Crystal; Space group; Case; Method; Remark; Result
rhombohedral ordered In0.5Ga1.5O3; #146; -1.5% equibiaxial strain in (0001); WC; doubtful; direction-averaged hole mass m_h (harmonic mean) 1.357 m_0
hexagonal close-packed lanthanum; -; +2% equibiaxial strain in (0001); PET-OMat-S (machine-learned potential); -; "strain energy 3.075 meV/atom; average in-plane stress (tensile positive) 0.614 GPa"